Relaxed structures from a DFT study of the reaction Si2Cl6* → 2 SiCl3* on Ni/Si-terminated NiSi(111) precovered with 6.9 CO per nm²

They can include metastable forms and reference structures, such as a clean host or a free molecule. Learned potentials proposed many of the starting structures, and made any amorphous part.

A slab (C8Ni42O8Si48), relaxed in rev-vdW-DF2 with the first 51 atoms held:
106
Lattice="12.2077 0 0 -3.6401 9.4845 0 0 0 27.5" pbc="T T F"
Si 10.925 0.632 6
Si 5.643 3.794 6
Si 0.36 6.955 6
Ni 10.224 2.833 6.214
Ni 4.942 5.995 6.214
Ni -0.341 9.156 6.214
Si 5.426 0.475 6.349
Si 0.144 3.637 6.349
Si 7.069 6.798 6.349
Si 1.746 1.488 6.425
Si 8.671 4.65 6.425
Si 3.389 7.811 6.425
Ni 3.874 2.291 6.56
Ni -1.409 5.453 6.56
Ni 5.516 8.614 6.56
Si 8.455 1.331 6.774
Si 3.172 4.492 6.774
Si -2.11 7.654 6.774
Ni 6.365 2.25 7.511
Ni 1.083 5.412 7.511
Ni 8.008 8.573 7.511
Ni -0.119 1.743 7.78
Ni 6.806 4.905 7.78
Ni 1.523 8.066 7.78
Si 9.998 2.662 8.517
Si 4.716 5.824 8.517
Si -0.567 8.985 8.517
Ni 2.372 1.702 8.731
Ni 9.297 4.863 8.731
Ni 4.015 8.025 8.731
Si 6.102 0.357 8.942
Si 4.499 2.505 8.866
Si 0.82 3.518 8.942
Si -0.783 5.667 8.866
Si 7.745 6.68 8.942
Si 6.142 8.828 8.866
Ni 8.229 1.16 9.077
Ni 2.947 4.321 9.077
Ni -2.336 7.483 9.077
Si 0.603 0.2 9.291
Si 7.528 3.361 9.291
Si 2.246 6.522 9.291
Ni 10.721 1.119 10.028
Ni 5.438 4.28 10.028
Ni 0.156 7.441 10.028
Ni 4.236 0.612 10.296
Ni -1.046 3.773 10.296
Ni 5.879 6.934 10.296
Si 2.147 1.531 11.033
Si 9.072 4.692 11.033
Si 3.789 7.854 11.033
Ni 6.684 0.582 11.35
Si -0.09 5.575 11.329
Ni 8.335 6.899 11.332
Si 8.871 1.395 11.402
Si 5.182 2.404 11.403
Ni 1.389 3.751 11.362
Si 3.579 4.533 11.407
Si -1.7 7.712 11.396
Si 6.848 8.726 11.396
Ni 2.052 6.33 11.516
Ni 0.384 0 11.572
Ni 7.305 3.16 11.563
Si -0.337 2.228 11.887
Si 6.559 5.375 11.866
Si 1.298 8.511 11.868
Ni -1.95 5.746 12.644
Ni 3.329 2.602 12.699
Ni 9.774 3.131 12.743
Ni 4.466 6.273 12.712
Ni 5 8.906 12.659
Ni -0.806 9.429 12.726
Ni 0.54 5.646 13.501
Si 6.525 0.172 13.684
Si 0.942 0.631 13.702
Ni 5.907 2.434 13.724
Si 7.838 3.762 13.696
Si 8.204 6.576 13.694
Si 2.511 6.62 13.797
Ni 7.555 8.837 13.77
Si 9.557 1.149 13.941
Si 1.27 3.529 13.852
Si -0.966 7.422 13.93
Si 4.304 4.298 13.99
Si 3.97 1.159 14.315
Si -1.215 4.42 14.332
Si 5.572 7.547 14.324
Ni 1.065 8.386 14.34
Ni -0.616 2.172 14.385
Ni 6.327 5.386 14.375
C 8.141 0.077 14.609
C -2.399 6.412 14.627
C 2.908 3.221 14.69
C 6.357 2.328 15.44
O 3.229 2.12 15.532
O 10.138 5.346 15.504
O 4.82 8.511 15.52
C 7.935 8.644 15.495
C 1.158 8.315 16.128
C -0.616 2.204 16.174
C 6.39 5.395 16.159
O 6.559 2.225 16.572
O 8.126 8.518 16.626
O -0.569 2.239 17.32
O 6.477 5.44 17.303
O 1.271 8.251 17.268
